{"formula": "ScIn3S6", "sg": "R-3", "case": "+1% biaxial strain in the (10-10) plane, other dimensions held", "xc": "GGA-PBEsol", "strain energy [meV/atom]": 2.200, "mean biaxial stress (tension positive) [GPa]": 1.702}
{"formula": "tetragonal As3 Pb1 Pd4 Sr2", "sg": "P-4m2, no. 115", "case": "(110)-plane biaxial strain: -1.5%", "xc": "GGA-PBEsol", "remark": "doubtful", "strain energy [meV/atom]": 3.378}